r2SCAN+D3(BJ) gives the V_Pt^{×} defect in TiPtS3Se (Cm) (36-atom cell) a mean outward relaxation of the nearest neighbours around the defect of -0.181 angstrom and a greatest distance moved by any host atom of 1.293 angstrom.